crystal  system  theory  remark  result
bare Co(0001)  ordered monolayer of the carboxylic acid C13H10O2 (R-COOH → RCOO* + ½ H2, R = biphenyl-4-yl)  rev-vdW-DF2  not checked against measurements; a small difference, which magnifies errors  ΔE per added molecule (3.17 → 3.81 molecules/nm², ΔE < 0 favorable) -2.3 eV; ΔE per added molecule (3.81 → 4.76 molecules/nm², ΔE < 0 favorable) -1.9 eV
AlN  Hf-Hf pair (HfAl–HfAl), charge +1, spin 1/2, about Cs symmetry, nucleus: Al with 4 N at 1.86 to 1.90 Å, 3.15 Å from the atom with the most spin, mean of 2 alike  PBEsol on HSE06 geometries  -  ²⁷Al nuclear quadrupole coupling constant (NQCC) -3.61 MHz; Voronoi spin population of the atom 0.005 electrons
Y_Ti in a-TiB$_{2}$  unweighted average over sites  r²SCAN  not checked against measurements; a learned potential made the glass  formation energy of the substitutional atom, bulk Y and Ti references 1.72 eV
Ni(CO)$_{3}$⁻ + PH$_{3}$ channel of dissociative attachment to Ni(CO)$_{3}$(PH$_{3}$) in the gas phase  -  CCSD(T)//ωB97X-D3(BJ)  not checked against measurements; some of this molecule's thresholds have a large triples correction  reaction threshold energy from thermochemistry at 0 K 0.06 eV
RuO$_{4}$ on aminated monoclinic HfO$_{2}$(001) bearing 3.8 nm⁻² bridging NH$_{2}$ and 3.8 nm⁻² bridging OH  not dissociated, surface concentration 0.95E14 cm-2  r2SCAN+rVV10  the surface is metastable, as it has a lower form  net atoms-in-molecules (Bader) charge on the adsorbate -0.19 e; shift in the local vacuum level above the surface upon adsorption 0.16 eV
reaction AlH(dmap)* → AlH* + dmap* on Al/Cu-terminated η2-CuAl(001) (axes b < c < a)  dmap: 1-dimethylamino-2-propoxide  RPBE//rev-vdW-DF2  -  activation barrier relative to the adsorbed reactant 1.38 eV
the reaction HI* → H* + I* on Mo(110) precovered with 1.1 PhMe per nm²  1.75 nm² cell  harmonic transition-state theory on RPBE//rev-vdW-DF2  -  lg(k$_{fwd}$/s⁻¹) at 200 °C 12.5; lg(k$_{fwd}$/s⁻¹) at 300 °C 12.6; lg(k$_{fwd}$/s⁻¹) at 400 °C 12.7; log10(k$_{rev}$/s⁻¹) at 300 °C, per site at unit coverages -8.2
Rh interstitial in a-Ta$_{2}$O$_{5}$  charge state +2, averaged over cells  r²SCAN  a learned potential made the glass  Bader charge of Rh in the initial state of the migration 1.09 e; M$_{tot}$ at the migration IS 1 Bohr magnetons; d$_{min}$(Rh–X), X = any atom, migration initial state 1.97 Å; strain energy of the glass in the initial state of migration 1.93 eV
amorphous indium gallium zinc oxide with an atomic ratio of In:Ga:Zn = 3:2:1  Ga atom (neighbours O at 1.83, 1.86 and 1.89 Å; H at 1.63 Å; nearest metal Zn at 3.22 Å; 1.63 Å from the defect) at an O vacancy holding one H (charge -1; as H on metal; the missing O was bonded to 1 In, 1 Ga and 1 Zn; nearest metals Zn at 1.9 Å, Ga at 1.9 Å, In at 2.2 Å, Ga at 3.2 Å and In at 3.7 Å)  r²SCAN  such values missed their lab check; a learned potential made the glass; metals trap two of the electrons, and in HSE06 such forms are almost never as stable as charge +1  ⁷¹Ga C_Q 19.9 MHz; asymmetry parameter η of the electric field gradient tensor 0.61
GaF3(01-12) with one added GaF3 unit  reaction Ga* + 3 F* + NH3(g) → GaF3(NH3)(g) at the added Ga atom (originally bonded to 6 F), 2.01 nm² cell  ωB97M-V//r2SCAN+rVV10  not checked against measurements  ΔE$_{rxn}$ per atom removed (overall reaction) 1.14 eV
H interstitial in an amorphous In-Sn mixed oxide (In:Sn = 5:1 by moles of metal)  independent structural model 3 with 155 atoms  r²SCAN  a learned potential made the glass; not checked against measurements; the RPA puts such levels lower in energy  energy below the CB edge at which the formation energies of the most stable +1 site and the most stable -1 site cross (hydride only for charge -1) -1.45 eV; depth of the thermodynamic transition level ε(+1/-1) below the CBM, using the most stable site for each charge -0.99 eV
sapphire (Al$_{2}$O$_{3}$)  C at the O position (CO), neutral defect with 2 unpaired electrons, concentration 1 × 10²⁰ cm⁻³, T = 300 K, RTA  HSE06 (partly with r2SCAN force constants) + T-matrix and Boltzmann transport  the same calculation in r2SCAN missed its lab check; leaves out scattering by the defect's spin or reorientation  frequency at which the cumulative κ$_{L}$ reaches 50% of its total 4.7 THz; phonon mean free path (MFP) at which cumulative κ reaches 50% of the total 53 nm